Computed values

With DD-PBE0, we obtain for low-density amorphous InGaZnO4 (4.75 g/cm³) with an O vacancy (168-atom supercell, sample 1) (remark: a learned potential made the glass; not checked against measurements) a trap depth below E_C of the (+2/0) level, with the energetically preferred site taken for each charge of 0.93 eV.
With HISS, we obtain for O vacancy in amorphous In–Ga–Zn–O with a cation ratio In:Ga:Zn of 5:1:6 (162-atom supercell, sample 3) (remark: a learned potential made the glass; not checked against measurements) a trap depth below E_C of the (+2/0) level, with the energetically preferred site taken for each charge of -0.15 eV.
Calculations on one N atom replacing one O atom in amorphous In-Ga-Zn oxide (In:Ga:Zn atomic ratio 4:2:3) (fourfold-coordinated O site, originally 1.88 Å from Ga, 2.05 and 2.06 Å from two Zn, 2.41 Å from In) with HSE06 hybrid DFT (remark: a learned potential made the glass; not checked against measurements, and a related check on crystals missed; a single hole may be bound too weakly; one site in one model) yield a (+1/0) CTL below the CBM of 0.80 eV, a (0/−1) CTL below the CBM of 1.43 eV, a (+1/0) CTL above the VBM of 1.57 eV and a (0/−1) CTL above the VBM of 0.93 eV.
Calculations on one N atom replacing one O atom in amorphous In-Ga-Zn oxide (In:Ga:Zn atomic ratio 1:1:2) (O site originally coordinated by two Ga at 1.84 and 1.88 Å and one Zn at 1.97 Å) with HSE06 (relaxed in HSE06) (remark: a learned potential made the glass; not checked against measurements, and a related check on crystals missed; the RPA puts such levels lower in energy; one site in one model; includes a lasting rearrangement of the glass) yield a (+1/−1) CTL below the CBM of 0.52 eV.
Calculations on B-site tin with a neighboring hydrogen adatom in a substrate-free single layer of h-BN with r2SCAN+rVV10 (remark: the conduction band edge is a weakly bound state; such values missed their lab check) yield a (0/−1) CTL below the CBM of 0.89 eV.
With DD-PBE0, we obtain for a substitutional chlorine impurity (Cl_O) in amorphous Ga2O3 (at an O position whose bonds to Ga were 1.86, 1.94, 2.05 and 2.08 Å long before the defect was created) (remark: a learned potential made the glass; not checked against measurements; one site in one model; the ion has left its site, so it's more like an interstitial near a neutral vacancy; includes a lasting rearrangement of the glass; a lower form of another sort isn't counted) a (+1/−1) CTL below the CBM of 0.57 eV.
Calculations on the F_O defect in a-Ga-Zn-O (Ga/Zn = 1/5) (O site with d(O–Ga) = 1.82 Å and d(O–Zn) = 1.94, 2.07, 2.11 Å in the defect-free cell) with r2SCAN meta-GGA (remark: a learned potential made the glass; not checked against measurements; one site in one model; the ion has left its site, so it's more like an interstitial near a neutral vacancy) yield a (+1/−1) CTL below the CBM of -0.78 eV.
With HISS, we obtain for STHs (O-O peroxide defect, q = +2) in a-In-Zn-O (In/Zn = 2/1) (on atoms within a few Å of an O site at the top of the valence band, originally bonded to Zn at 1.91 Å, Zn at 2.13 Å, In at 2.14 Å, In at 2.18 Å) (remark: a learned potential made the glass; not checked against measurements, and a related check on crystals missed; one site in one model; includes a lasting rearrangement of the glass) a (+2/0) CTL below the CBM of 1.37 eV and a (+2/0) CTL above the VBM of 1.42 eV.